According to r²SCAN, Ti12PtAl3 [P4/mmm] has a net magnetic moment μ of 0.00 Bohr magnetons per atom.
According to r2SCAN+rVV10, orthorhombic Na3USe4 [Cmmm] has a net magnetic moment μ of 0.00 Bohr magnetons per atom.